First-principles data

Crystal; System; Method; Wiberg bond order from Co to the ligand's alcohol OH; Wiberg bond order from Co to the ligand's amine N; Lowest Wiberg bond order from Co to water; Highest Wiberg bond order from Co to water
aqueous [Co(C2H7NO)(H2O)4]³⁺; "octahedral, singlet, ligand bound by 1 alcohol OH and 1 amine N, protonated at coordinated alcohol O; ligand, in any protonation state: ethanolamine"; ωB97M-V/SMD//B3LYP-D4 with no outer waters; 0.36; 0.54; 0.28; 0.35